First-principles data

Calculations on the reaction Si-C + HBr → Si-Br + H-C of one molecule with one Si-C bond in amorphous SiOCN with 11 at.% H (Si₄₀O₄₀N₁₈C₁₀H₁₄ model) (at one 1.88 Å bond picked as typical, with the attacked Si bonded to 2 O, 1 N and 1 C, and the leaving C to 2 H and 2 Si at angles of 106°, 106° and 129° to the bond, at the transition state) with r²SCAN+rVV10 (remark: the glass is a bond-switching model) yield a distance from the attacked Si to the leaving C of 2.16 Å, a distance from the attacked Si to the molecule's Br of 3.12 Å, a distance from the molecule's Br to the transferred H of 1.93 Å and a distance from the leaving C to the transferred H of 1.23 Å.
Calculations on the reaction Si-CH3 + CH3OH → Si-OCH3 + CH4 of one molecule with one Si-CH3 bond in a-SiC:H with 42 at.% H (modeled as Si₄₀C₄₄H₆₀) (one 1.89-Å bond chosen as typical, the Si under attack bonded to 4 C, the departing C to 3 H and 1 Si at 111°, 111° and 112° to that bond, molecule next to it, not yet reacted) with r²SCAN+rVV10 (remark: the glass is a bond-switching model) yield a distance from the attacked Si to the leaving C of 1.87 Å, a distance from the attacked Si to the molecule's O of 4.25 Å, a distance from the molecule's O to the transferred H of 0.97 Å and a distance from the leaving C to the transferred H of 3.47 Å.